When β-Ga2O3(010) covered by ditantalum silicide is calculated with r²SCAN, the interface energy is 1.66 J/m².